1. trigonal LiNbO3, Ti_i center: DFT (r2SCAN) (remark: the spin is unsure; a lower state may be missing; the guest may have taken a host atom's site) unpaired electron number in the q = +4 state 0.0
2. YAl3N4 (Cm, monoclinic), Na_Al center, ordered-alloy cell, site 2a, N coordination number 4, mean interatomic distance to these N atoms 1.95 Å: DFT (r2SCAN) unpaired electron number in the q = 0 state 0.0, unpaired electron number in the q = -1 state 1, unpaired electron number in the q = -2 state 0.0, m_loc(Na), q = -1, PAW-sphere projection 0.00 μB
3. wurtzite AlN (P63mc, hexagonal), Pt_Al center: DFT (r2SCAN) (remark: the spin is unsure) unpaired electron number in the q = +3 state 0.0, unpaired electron number in the q = +2 state 1, unpaired electron number in the q = +1 state 2, unpaired electron number in the q = 0 state 3, unpaired electron number in the q = -1 state 2, unpaired electron number in the q = -2 state 1
4. cubic InP (F-43m, cubic), Cr_In center: r²SCAN+rVV10 unpaired electron number in the q = +1 state 2, unpaired electron number in the q = 0 state 3, unpaired electron number in the q = -1 state 4, m_loc(Cr), q = +1, PAW-sphere projection 2.35 μB, m_loc(Cr), q = 0, PAW-sphere projection 2.79 μB, m_loc(Cr), q = -1, PAW-sphere projection 3.16 μB